1. pre-reaction complex of the gas-phase ligand exchange BH(CH3)2 + AlH3 → BH2CH3 + AlH2(CH3), singlet: ωB97X-D3(BJ) Al-C distance (bond that the reaction forms) 3.29 Å, Al-C Mayer bond order (bond that the reaction forms) 0.00
2. H interstitial close to the Ge(001)/Al2O3 interface, 0.2 Å into the Ge from interface 1, the upper (001) face of Ge against Al2O3, bonded to 1 O at charge +1, bonded to 1 Ge at charge -1: HSE (remark: one site in one model; one charge is only metastable; not converged with the cell's size; its depth differs with its charge; this method missed its lab check) transition level above valence band of Ge (+1/0) 1.64 eV, transition level below conduction band of Ge (+1/0) -0.97 eV, transition level above valence band of amorphous Al2O3 (+1/0) 3.91 eV, transition level below conduction band of amorphous Al2O3 (+1/0) 1.52 eV
3. TiSi2 [No. 70], vacancy-mediated Ca diffusion, on Si's site, paired with a vacancy of Si, axes a < b < c, rich limits set by the pure elements or spontaneous vacancies, ignoring other compounds: r²SCAN (remark: this method missed its lab check; diffusion in real samples may be far faster) activation energy of diffusion with equilibrium vacancies (Ti-rich) 1.99 eV, activation energy of diffusion with equilibrium vacancies (Si-rich) 2.78 eV
4. cubic BAs, P hopping between interstitial positions, path: the lowest for long-range travel, charge +1: r²SCAN (remark: not checked against measurements) migration barrier 1.44 eV
5. a-In-Ga-O (cation ratio In:Ga = 1:1), O atom (bonded to 2 In and 1 Ga; 3.05 Å from the defect) at an O vacancy (charge 0; the missing O was bonded to 1 In and 2 Ga; nearest metals Ga at 1.5 Å, In at 1.6 Å, Ga at 2.6 Å, Ga at 3.3 Å and In at 3.4 Å): r²SCAN (remark: not checked against measurements; a learned potential made the glass; with the core hole its sign may differ) initial-state O 1s binding-energy shift (relative to its element's mean in the defect-free film) 0.15 eV, initial-state O 1s binding-energy shift (relative to the same atom without the defect) -0.09 eV
6. gaseous SiOFBr, name: bromofluorooxosilicon: G0W0@ωB97X-D3(BJ)//ωB97X-D3(BJ) binding energy of occupied level 1 (counted from the highest, with levels of like energy grouped) 11.6 eV, binding energy of occupied level 2 (counted from the highest, with levels of like energy grouped) 12.0 eV, binding energy of occupied level 3 (counted from the highest, with levels of like energy grouped) 12.7 eV, binding energy of occupied level 4 (counted from the highest, with levels of like energy grouped) 13.0 eV, binding energy of occupied level 5 (counted from the highest, with levels of like energy grouped) 13.4 eV, binding energy of occupied level 6 (counted from the highest, with levels of like energy grouped) 15.7 eV
7. (111)-oriented polar orthorhombic ZrO2 (space group Pca2_1) between short-circuited (0001)-oriented ruthenium electrodes, 6 cation planes thick, hcp Ru strained to fit the film, abrupt single-domain model, polarization counted from cubic fluorite, polarized from bottom to top, with one O vacancy just under cation plane 6 from the bottom (by its place in the cubic fluorite), on a site that is threefold in the bulk, one per 46 Å², neutral cell: r²SCAN+rVV10 (remark: not checked against measurements) vacancy formation energy (relative to O2 at 0 K, uncorrected) 4.99 eV, number of electrons that the defect gives the bottom electrode's own atoms (Bader) 0.09, number of electrons that the defect gives the top electrode's own atoms (Bader) 0.52
8. As2Se3 glass, reaction As-As + H2 → As-H + H-As of one molecule with one As-As bond, at one 2.51 Å bond picked for a low transition state and as typical, with the attacked As bonded to 1 Se and 2 As, and the leaving As to 2 Se and 1 As at angles of 89° and 107° to the bond: r²SCAN+rVV10 (remark: barely checked against measurements; a learned potential made the glass; other bonds change too; probably about 0.2 eV too low, to judge by coupled cluster on molecules) transition-state energy (relative to the free gas and the empty glass) 1.96 eV, activation barrier (from the molecule's lowest state beside the bond) 1.87 eV
9. reaction AlCl* → Al* + Cl* on Al/Rh-terminated RhAl(110) precovered with 4.9 AlCl per nm², 1.01 nm² cell: harmonic transition-state theory on optB88-vdW//rev-vdW-DF2 (remark: the same calculation in rev-vdW-DF2 missed its lab check on clean surfaces' barriers; the barrier may be too high, as the path starts above the reactants' lowest state) log10 of the forward rate constant in s⁻¹ (200 °C) -7.2, log10 of the forward rate constant in s⁻¹ (300 °C) -3.8, log10 of the forward rate constant in s⁻¹ (400 °C) -1.5
10. excess Ni atom in non-crystalline AlN, charge -1, Fermi level at mid-gap, mean over cells' lowest sites: HSE06 on r²SCAN geometries (remark: not checked against measurements; a learned potential made the glass; charge or spin leaves the guest in some cells) solution energy (against a free Ni atom) -1.45 eV
11. amorphous phase of In-Ga-Zn-O with 3:2:1 cation stoichiometry, In atom (bonded to 4 O; to 6 O without the defect; 2.04 Å from the defect) at an O vacancy (charge 0; the missing O was bonded to 2 In and 2 Ga; nearest metals Ga at 1.7 Å, Ga at 1.8 Å, In at 2.0 Å, In at 2.4 Å and In at 3.5 Å): r²SCAN (remark: not checked against measurements; a learned potential made the glass; includes a lasting rearrangement of the glass; with the core hole its sign may differ) initial-state In 1s binding-energy shift (relative to its element's mean in the defect-free film) 0.67 eV, initial-state In 1s binding-energy shift (relative to the same atom without the defect) 0.54 eV
12. substitutional Ti on the W site in amorphous Ru46W28N26, mean over sites: RPBE on r²SCAN geometries (remark: not checked against measurements; a learned potential made the glass; only 2 sites gave a value; sites were chosen for an easy hop of the host's atom) binding energy to a neighbouring W vacancy (positive if they attract) -0.17 eV, barrier to hop into a neighbouring W vacancy 0.69 eV, activation energy of the vacancy hop relative to W's own (barrier difference less binding) -0.45 eV
13. α-quartz SiO2(10-10) with 7.6 vicinal silanols per 100 Å², etch step (*O)Si(OH)3 + H2O(g) → *OH + Si(OH)4(g) (H2O breaking the last Si-O back bond; once the site has reacted with 2 H2O), 1.31 nm² cell: rev-vdW-DF2//r²SCAN+rVV10 (remark: not checked against measurements) adsorption energy before reaction (negative if bound) -0.77 eV, reaction energy (from the separated reactants to the separated products) 0.71 eV, reaction energy (from the separated reactants to the adsorbed products, before desorption) -0.25 eV, desorption energy of the gaseous product 0.96 eV
14. (110)-oriented molybdenum with 10.7 × 10¹⁴ hydrogen atoms/cm² added to its bare surface, recoil ejection of Mo from the surface, kick along the outward normal to the Mo atom, which has 10 Mo-Mo and 3 Mo-H bonds to the surface and lies 1.06 Å below the highest atom, 0.84 nm² cell at 0 K: r²SCAN molecular dynamics (remark: not checked against measurements) outward kinetic energy left to the Mo once it has escaped (estimated after a recoil of 8.651 eV) 0.21 eV, outward kinetic energy left to the Mo once it has escaped (estimated after a recoil of 11.46 eV) 3.21 eV
15. bare m-ZrO2(-111) surface, O atom (bonded to O, and to 2 Zr of the surface) of intact adsorbed O3, coverage 0.75 per nm²: r²SCAN on r²SCAN+rVV10 geometries Bader charge of O (ground state) -0.64 e
16. the reaction HI* → H* + I* on Ru(0001) precovered with 9.8 CO per nm², 1.02 nm² cell: harmonic transition-state theory on optB88-vdW//rev-vdW-DF2 (remark: the same calculation in rev-vdW-DF2 missed its lab check on clean surfaces' barriers; any barrier to entering the layer is left out; the saddle is mainly another motion than the bond's breaking) log10 of the reaction probability per collision from the gas (300 °C, if the layer doesn't block it) 0.0
17. β-Ga2O3, clean (010) surface, ordered monolayer of the sulfonic acid C4H10O3S (R-SO3H → RSO3* + H*, R = butyl, H* on a surface anion), 2.91 molecules per nm², 2 per cell: optB88-vdW on rev-vdW-DF2 geometries (remark: this kind of calculation missed its lab check; such changes were mostly too negative) change in work function on coating (the step in the vacuum level, with no band bending) -0.48 eV
18. anatase TiO2(001) with a terminal hydroxyl coverage of 4.7 OH/nm², reaction O-TiF3* + H2O → O-TiF2(OH)* + HF (co-reactant's ligand exchange; following O-H* + TiF4 → O-TiF3* + HF; the grafted Ti is bonded to one O and one OH of the surface), 1.28 nm² cell: RPBE//r²SCAN+rVV10 (remark: not checked against measurements) adsorption energy before reaction (negative if bound) -0.15 eV, reaction energy (from the separated reactants to the separated products) 0.51 eV, reaction energy (from the separated reactants to the separated products, at the best site found) 0.67 eV, reaction energy (from the separated reactants to the adsorbed products, before desorption) 0.33 eV, desorption energy of the gaseous product 0.18 eV
19. BeTe [No. 216], cleavage fracture on (100) planes, cut between atomic planes 1.42 Å apart, with Be outermost on one side and Te on the other: r²SCAN (remark: may depend on the slab's thickness) rigid separation energy (rigidly separated, far apart) 3.647 J/m²
20. product complex of the gas-phase ligand exchange Cu(iPr-amd) + SiH2Cl2 → CuH + SiHCl2N(C(CH3)(NCH(CH3)2))(CH(CH3)2), singlet; iPr-amd: N,N'-diisopropylacetamidinate: ωB97X-D3(BJ) Si-N distance (bond that the reaction forms) 1.72 Å, Si-N Mayer bond order (bond that the reaction forms) 1.08
21. HfN (100) surface, bare before adsorption, with 9.8 × 10¹⁴ F atoms/cm² adsorbed, 0.81 nm² cell: r²SCAN+rVV10 (remark: a rebuilt layer, which a real surface needn't reach; r2SCAN+rVV10's magnetism here may be an artefact) number of broken back bonds in the cell 5
22. borophosphosilicate glass (BPSG) with 3 B and 2 P atoms per 14 Si atoms (Si28B6P4O75 cell), reaction B-O + HBr → B-Br + H-O of one molecule with one B-O bond, at one 1.37 Å bond picked for a low transition state, with the attacked B bonded to 3 O, and the leaving O to 1 B and 1 Si at an angle of 118° to the bond: PBE0-D3(BJ) on r²SCAN+rVV10 geometries (remark: not checked against measurements; the glass is a bond-switching model) energy of the molecule beside the bond before it reacts (relative to the free gas and the empty glass) -0.42 eV
23. gaseous YF2, name: yttrium difluoride: G0W0@ωB97X-D3(BJ)//ωB97X-D3(BJ) (remark: not checked against measurements) binding energy of occupied level 1 (counted from the highest, with levels of like energy grouped) 6.6 eV, binding energy of occupied level 2 (counted from the highest, with levels of like energy grouped) 13.9 eV, binding energy of occupied level 3 (counted from the highest, with levels of like energy grouped) 14.1 eV, binding energy of occupied level 4 (counted from the highest, with levels of like energy grouped) 14.6 eV, binding energy of occupied level 5 (counted from the highest, with levels of like energy grouped) 31.8 eV, binding energy of occupied level 6 (counted from the highest, with levels of like energy grouped) 32.8 eV
24. near-interfacial O atom occupying one C site in a stack of SiO2 on the polar planes of 4H-SiC, 0.1 Å into the amorphous SiO2 from interface 2, the C face, (000-1), of 4H-SiC against SiO2, at a site bonded to 4 Si: r²SCAN (remark: one site in one model; shallow levels aren't counted) stable charge with the Fermi level at the VBM of 4H-SiC 2 e, stable charge with the Fermi level at the CBM of 4H-SiC 0.00 e
25. amorphous phase of In-Ga-Zn-O with 2:1:3 cation stoichiometry, O atom (bonded to 2 In and 2 Zn; 2.54 Å from the defect) at two interstitial H from a split H2 (charge 0; as one H on metal and a hydroxyl; the metals nearest to either H are Zn at 1.7 Å, Zn at 1.8 Å, Zn at 2.2 Å, In at 2.6 Å and In at 2.8 Å): HSE06 on r²SCAN geometries (remark: such values missed their lab check; a learned potential made the glass) quadrupole coupling C_Q of ¹⁷O 2.05 MHz
26. gaseous CoS2, name: cobalt disulfide: binary-encounter-Bethe (BEB) theory on G0W0 levels//ωB97X-D3(BJ) (remark: not checked against measurements; a ground state's spin is unsure) total electron-impact ionization cross section at 10 eV 0.0733 Å², total electron-impact ionization cross section at 12 eV 0.925 Å², total electron-impact ionization cross section at 15 eV 2.76 Å², total electron-impact ionization cross section at 20 eV 5.22 Å², total electron-impact ionization cross section at 30 eV 8.41 Å², total electron-impact ionization cross section at 50 eV 10.7 Å²
27. CuAl2 [No. 140], Ru_Cu-C_i pair, θ phase structure, 96-site supercell, 5.74 Å apart, sharing no host neighbours, C beside 4 Al: PBEsol on rescaled r²SCAN geometries (remark: not checked against measurements; may not be converged with the k-mesh) binding energy (positive if they attract) 0.001 eV
28. gas-phase ligand-exchange TS for SiBr4 + SiH2I2 → SiBr3I + SiH2BrI, singlet path: ωB97X-D3(BJ) Si-Br distance (forming bond) 2.52 Å, Si-Br Mayer bond order (forming bond) 0.66
29. low-density amorphous InGaZnO4 (4.75 g/cm³), O atom (neighbours Ga at 1.83 Å (which has 4 O), Zn at 2.00 Å (4 O), In at 2.06 Å (5 O)), defect-free, quenched sample 7, 1 eV broadening, energy scale calibrated to ZnO's measured peak: LAK with a full core hole on r²SCAN geometries (remark: not checked against measurements; a learned potential made the glass) peak cross-section of the O K-edge absorption (the only peak) 1.17 Mb
30. ferroelectric orthorhombic HfO2, substitutional N on the O site, on the O site with 4 Hf neighbours at a mean 2.18 Å, net spin 0 μB at charge +7 and 1 μB at charge +6: r²SCAN (remark: it has rearranged away from the named sites; one charge is never the lowest (negative U); an unsure charge correction; one vibration describes it poorly; a lower structure may be missing; such values missed their lab check) effective phonon energy (charge +7, along the +7/+6 configuration coordinate) 47 meV, effective phonon energy (charge +6, along the +7/+6 configuration coordinate) 23 meV
31. amorphous phase of In-Ga-Zn-O with 3:1:2 cation stoichiometry, nearest metal to an H on metal at an O vacancy holding one H (charge -1; with two electrons trapped on metals): HSE06 on r²SCAN geometries (remark: such values missed their lab check; a learned potential made the glass; most sites may ionize in a larger cell; most sites are probably less stable than at charge +1) size of the quadrupole coupling C_Q of ⁶⁷Zn (mean over 9 sites where that is Zn) 20.4 MHz, size of the quadrupole coupling C_Q of ⁶⁷Zn (lowest of 9 sites where that is Zn) 9.6 MHz, size of the quadrupole coupling C_Q of ⁶⁷Zn (highest of 9 sites where that is Zn) 27.8 MHz, scatter (1σ) of the size of the quadrupole coupling C_Q of ⁶⁷Zn (over 9 sites where that is Zn) 6.0 MHz, size of the quadrupole coupling C_Q of ⁷¹Ga (mean over 4 sites where that is Ga) 25.1 MHz, size of the quadrupole coupling C_Q of ⁷¹Ga (lowest of 4 sites where that is Ga) 22.0 MHz
32. cubic Sc2O3, pair made of substitutional F on the O site and substitutional F on the O site, in its lowest form at each charge: HSE (remark: the supercell may bias an open shell's anisotropy; not checked against measurements) change in formation energy at a hydrostatic volume change of -1.5% (charge -1, Fermi level at the valence band top) 131 meV, change in formation energy at a hydrostatic volume change of +1.5% (charge -1, Fermi level at the valence band top) -133 meV, change in formation energy at -2% biaxial strain in the (001) plane in the most favourable orientation (charge -1, Fermi level at the valence band top) 75 meV, change in formation energy at +2% biaxial strain in the (001) plane in the most favourable orientation (charge -1, Fermi level at the valence band top) -324 meV, change in formation energy at -1% strain under uniaxial stress along [110] in the most favourable orientation (charge -1, Fermi level at the valence band top) 1 meV, change in formation energy at +1% strain under uniaxial stress along [110] in the most favourable orientation (charge -1, Fermi level at the valence band top) -92 meV